Computed values

compound & symmetry & system & method & remark & low-frequency dielectric constant & lab value \\
\hline
rhombohedral SrSb₂SnO₆ & R3 & - & PBEsol & - & 9.5 & - \\
monoclinic HgMoO₄ & C2/c & +2.4% (100) biaxial strain & r2SCAN & - & 11.1 & - \\
pyrochlore Sc₂Si₂O₇ & Fd3̄m & - & PBEsol & - & 23.7 & - \\
orthorhombic GaAl₂P₂Sb & Imm2 & - & PBEsol & doubtful & 13.2 & - \\
trigonal Ca₂SF₂ & P3̄m1 & - & r2SCAN & - & 8.7 & - \\
alpha-BeO & - & (101̄0) in-plane biaxial strain of +2%, no out-of-plane cell relaxation & LDA & - & 7.3 & unstrained BeO (P63mc): static permittivity = 6.7 (ceramic) \\
rhombohedral H₄PbNCl₃ & R3 & at p = 12 GPa & PBEsol & - & 8.9 & - \\
monoclinic SrCuYSe₃ & P2₁/m & - & PBEsol & doubtful & 14.9 & - \\
cubic perovskite CsYbCl₃ & Pm3̄m & +2.4% [110] uniaxial strain & r2SCAN & doubtful & 10.3 & - \\
rhombohedral MgLu₂SiO₆ & R3̄ & - & PBEsol & doubtful: two programs disagree under PBEsol & 23.8 & - \\
K4ZnSb2 & R-3m & +1% biaxial strain in the (10-10) plane & r2SCAN & doubtful & 8.0 & - \\
monoclinic LaLu₃N₂Se₂F₂ & Cm & - & r2SCAN & - & 14.7 & - \\
monoclinic NaLiSrBr₄ & Cm & - & r²SCAN+D3(BJ)-ATM & - & 6.6 & - \\
orthorhombic SrO₂ & Cmcm & +1.5% [001] uniaxial strain & r2SCAN & - & 6.7 & - \\
Sr2AlNbO6 & Fm-3m & +1% biaxial strain in the (110) plane, other dimensions held & PBEsol & - & 31.6 & unstrained Sr2AlNbO6 (Fm-3m): static permittivity = 19 (ceramic, at 8.3 GHz, sintered in oxygen) \\
rhombohedral CaSc₂ZrO₆ & R3 & - & r2SCAN & - & 17.5 & - \\